We ran HSE06 on CaHfSb2 (calcium hafnium antimonide) (space group R-3m, no. 166) and found that its calculated band gap is 0.00 eV.